Crystal; Symmetry; Case; Functional; Unit-cell parameter a [Å]; c-axis lattice parameter [Å]; Mass per unit volume [g cm⁻³]; Mean nearest-neighbour (NN) spacing [Å]; Shortest bond length from Pd to its first coordination sphere [Å]; d_max from Pd to its first coordination shell [Å]
AuPd2Pt; P4/mmm, #123; biaxially strained by +1% in the (001) plane; r²SCAN; 2.838; 7.780; 16.03; 2.776; 2.758; 2.838